Calculated properties

Q: What does HSE06@PBE give for 3C-GeC?
A: The computed lowest direct band-gap energy E_dir is 4.507 eV.

Q: What does PBE+D3 give for CuSnPbBr₆ (space group P312) (at 8 GPa)?
A: The density of states within about 0.2 eV of the Fermi energy is 0.211 states/eV per atom.

Task: estimate the DFT-r2SCAN result for an isolated sheet of PbBi₂Se₄ (+2% in-plane uniaxial strain perpendicular to the shortest lattice vector).
Answer: conduction band minimum below the vacuum level 5.09 eV

Task: estimate the PET-OMat-S (machine-learned potential) result for MoAu₇ (space group Fm3̄m).
Answer: formation energy 0.22 eV/atom